Simulation summary

Pd<sub>8</sub>InB (P3m1), (10-12) slab; r2SCAN; surface energy: 1.45 J/m²
Sn<sub>5</sub>GeO<sub>12</sub> (Pmmm), (010) slab; r²SCAN+rVV10; surface energy: 1.23 J/m²
BaIrAs<sub>2</sub> (P2<sub>1</sub>/m), (100) slab; r2SCAN; surface energy: 0.58 J/m²
NiCuBi6 (Pmn21), (032) surface, no spin; r2SCAN; surface energy: 0.23 J/m²
KSiF<sub>5</sub> (Cm), (001) slab; r²SCAN+rVV10; surface energy: 0.05 J/m²
Ba<sub>3</sub>HfSn<sub>2</sub>O<sub>9</sub> (P4/mmm), (001) slab; r2SCAN; surface energy: 1.21 J/m²
BiHf<sub>4</sub>Zr<sub>3</sub>O<sub>16</sub> (P1), (100) slab; r2SCAN (remark: may be polar); surface energy: 1.17 J/m²
AlSiCN (P3m1), (10-11) slab; r2SCAN (remark: may be polar); surface energy: 3.26 J/m²
La2Si2O7 (C2/m), (31-1) surface; r2SCAN; surface energy: 0.87 J/m²
SrNi<sub>2</sub>B<sub>2</sub>C (I4/mmm), (101) slab, spin-restricted; r2SCAN; surface energy: 1.42 J/m²
Sc<sub>2</sub>Os (I4/mcm), (321) slab; r2SCAN; surface energy: 1.59 J/m²
Nb<sub>3</sub>WIr<sub>2</sub>Pt<sub>6</sub> (C2), (001) slab; r2SCAN; surface energy: 2.11 J/m²